Simulation summary

1. gaseous Al(iBu)2, name: diisobutylaluminium: binary-encounter-Bethe (BEB) theory on Hartree-Fock orbitals with an ωB97M-V threshold (remark: not checked against measurements) electron-impact ionization rate coefficient (Maxwellian electrons, kT = 2 eV) 1.3e-15 m³/s, electron-impact ionization rate coefficient (Maxwellian electrons, kT = 3 eV) 7.1e-15 m³/s, electron-impact ionization rate coefficient (Maxwellian electrons, kT = 5 eV) 3.8e-14 m³/s, electron-impact ionization rate coefficient (Maxwellian electrons, kT = 10 eV) 1.8e-13 m³/s
2. oxygen vacancy in low-density amorphous InGaZnO₄ (5.24 g/cm³), model 4 (168 atoms/cell): HISS + transition-state theory with r²SCAN prefactors (remark: a learned potential made the glass; not checked against measurements) log10 of the defect's diffusivity in cm²/s (charge +2, at 100 °C) -28.3, log10 of the defect's diffusivity in cm²/s (charge +2, at 200 °C) -22.8, log10 of the defect's diffusivity in cm²/s (charge +2, at 300 °C) -19.2, log10 of the defect's diffusivity in cm²/s (charge +2, at 400 °C) -16.7
3. substrate-free ZrO₂ film 8 cation layers thick, cut parallel to the (100) plane of the tetragonal P42/nmc crystal, indices based on a 3.6 × 3.6 × 5.2 Å unit cell, F substituted for 2 O per 37 Å² on each face, 2 F per O removed: LDA on r²SCAN+rVV10 geometries (remark: not checked against measurements; rough, as the bare film leaves this phase) energy change from the bare film (per O replaced by 2 F, taking up HF and giving off H2O, negative if favorable) -2.154 eV
4. amorphous indium gallium zinc oxide with an atomic ratio of In:Ga:Zn = 1:2:1, O atom (of a hydroxyl; neighbours In at 2.21 Å (which has 6 O), In at 2.25 Å (5 O); H at 0.977 Å; 0.98 Å from the defect) at interstitial H (charge +1; as a hydroxyl; nearest metals Ga at 2.4 Å, In at 2.6 Å, In at 2.7 Å, In at 2.9 Å and In at 3.0 Å): LAK on r²SCAN geometries (remark: such values missed their lab check; a learned potential made the glass; the sign means little, as η is near 1) quadrupole coupling C_Q of ¹⁷O 6.02 MHz, field-gradient asymmetry η 0.96
5. gas-phase dissociation tBuBr⁺ (in loosely held pieces) → tBu⁺ + Br, parent molecule: tert-butyl bromide: ωB97M-V//ωB97X-D3(BJ) (remark: not checked against measurements) dissociation energy at 0 K 0.14 eV
6. amorphous indium gallium zinc oxide with an atomic ratio of In:Ga:Zn = 2:3:1, O atom (neighbours Ga at 1.85 Å (which has 4 O), Ga at 1.91 Å (4 O), In at 2.29 Å (5 O); 1.82 Å from the defect) at an O vacancy (charge +2; the missing O was bonded to 1 In, 2 Ga and 1 Zn; nearest metals Ga at 1.9 Å, Ga at 2.2 Å, Zn at 2.3 Å, In at 2.7 Å and Ga at 3.0 Å): HSE06 on r²SCAN geometries (remark: such values missed their lab check; a learned potential made the glass) quadrupole coupling C_Q of ¹⁷O 5.13 MHz, field-gradient asymmetry η 0.06
7. amorphous-phase HfSiO₄, reaction Si-O + H2O → Si-OH + H-O of one molecule with one Si-O bond, single typical site: bond length 1.62 Å, Si under attack with 4 O neighbors, departing O with 2 Si neighbors and a bond angle of 133°: PBE0-D3(BJ) on r²SCAN+rVV10 geometries (remark: not checked against measurements; a learned potential made the glass; the search is unsure in glasses with a metal) energy of the molecule beside the bond before it reacts (relative to the free gas and the empty glass) -0.36 eV
8. ZB GaAs, V_Ga defect, most favourable atomic arrangement for each defect charge: HSE06 transition level above the valence band top at a hydrostatic volume change of -1.5% (-1/-2) 0.485 eV, transition level above the valence band top at a hydrostatic volume change of +1.5% (-1/-2) 0.504 eV, transition level above the valence band top at +2% biaxial strain in the (001) plane in the most favourable orientation (-1/-2) 0.413 eV, transition level above the valence band top at -1% strain under uniaxial stress along [110] in the most favourable orientation (-1/-2) 0.416 eV, transition level above the valence band top at +1% strain under uniaxial stress along [110] in the most favourable orientation (-1/-2) 0.482 eV
9. clean tungsten (110) surface, reaction SiMe3Cl → SiC3H9* + Cl* (SiMe3Cl = chlorotrimethylsilane), at a gas pressure of 10 Pa, in a 1.13 nm² simulation cell: transition-state theory on rev-vdW-DF2//r²SCAN+rVV10 (remark: this method missed its lab check on sticking probabilities; with estimated vibrations) log10 of the net rate per site in s⁻¹, ignoring competing reactions (150 °C) 1.6, log10 of the net rate per site in s⁻¹, ignoring competing reactions (250 °C) 1.3, log10 of the net rate per site in s⁻¹, ignoring competing reactions (350 °C) 1.1, log10 of the net rate per site in s⁻¹, ignoring competing reactions (450 °C) 0.5
10. clean ruthenium (0001) surface, reaction HfCp(NMe2)3 → C11H22HfN3* + H* (by C-H scission; HfCp(NMe2)3 = (cyclopentadienyl)tris(dimethylamido)hafnium) at a full inhibitor layer of hexafluoroacetylacetone (enol) (bound by Hhfac → C5HO2F6* + ½ H2; 2.5 per nm²), less one molecule per cell,, 1.57 nm² surface unit cell: r²SCAN+rVV10 (remark: not checked against measurements; a product has no bond to the surface, and might desorb) reaction energy (from the separated reactants to the adsorbed products) -1.98 eV
11. Si-O bond breaking by H2O, with assistance from H₂SO₄, in the water-solvated Si(OH)₂F-OSi(OH)₃ cluster model of SiO₂, 3 additional explicit water molecules, 1 M preassociated etchant, associative pathway: PBE0-D3(BJ)/SMD//B3LYP-D4 (remark: this method missed its lab check) Gibbs energy of the third intermediate relative to the separated reactants (adduct, 25 °C) 53.4 kJ/mol, Gibbs energy of the fourth transition state relative to the separated reactants (Si-O breaks, 25 °C) 56.7 kJ/mol, Gibbs energy of the product complex relative to the separated reactants (25 °C) 22.8 kJ/mol
12. (Ca, Hf)-codoped w-GaN with Ca on 25% and Hf on 25% of cation sites, stress-free, single Ga₂₄Ca₁₂Hf₁₂N₄₈ special quasirandom structure, lowest-barrier path found without constraints for polarization reversal in 48 formula units: r²SCAN+rVV10 (remark: not checked against measurements) switching barrier 44.1 meV per formula unit
13. hydroxylated (0001) surface of α-quartz SiO₂ (geminal silanols, 9.7 OH/nm²), ordered monolayer of the silanetriol C6H8O3Si (O-H* + R-Si(OH)3 → O-Si(OH)2R* + H2O, R = phenyl), coverage 4.87 molecules nm⁻², 2 per surface cell: rev-vdW-DF2 (remark: not checked against measurements; the silanes aren't cross-linked; includes a rearrangement of the surface) reaction energy per molecule (from the uncoated surface and the gas, negative if favourable) -0.75 eV, reaction energy per area (from the uncoated surface and the gas, negative if favourable) -3.6 eV/nm²
14. amorphous SiBCN with 8 at.% H (Si₂₈B₂₄N₅₄C₈H₁₀ model), reaction Si-C + HF → Si-F + H-C of one molecule with one Si-C bond, one typical bond, r = 1.9 Å, θ(Si–C–X) = 99°/107°/119°, nearest neighbors of attacked Si: 3 N and 1 C, of leaving C: 2 B and 2 Si: PBE0-D3(BJ) on r²SCAN+rVV10 geometries (remark: the glass is a bond-switching model; this glass's gap and easiest reactions may be those of defects; the molecule splits at another bond first) calculated gap of the cell at Γ (in the product) 4.18 eV
15. Re [P6₃/mmc], Cu_Re defect: r²SCAN (remark: not checked against measurements) solution energy (against bulk Cu) 0.69 eV
16. HBr-adsorbed Ge(100) (θ = 3.1 HBr/nm², clean starting surface: p(2×2), buckled dimers), reaction HBr(g) → HBr(surface, split or whole), surface unit cell of 1.28 nm²: RPBE//r²SCAN+rVV10 (remark: r2SCAN+rVV10 missed its lab check on metals) mean reaction energy (from zero up to this coverage) -1.45 eV, mean reaction energy (from 1.6 per nm² up to this coverage) -1.46 eV